compound, system, theory, remark, "log10 of the equilibrium fractional coverage by the intact molecule, ignoring reactions (250 °C)"
alpha-cristobalite SiO2(101) with 4.9 surface Si-H sites/nm², "bis(ethylbenzene)molybdenum adsorbed, A = 1.63 nm², P = 10 Pa", transition-state theory on optB88-vdW//r2SCAN+rVV10, not checked against measurements, -7.1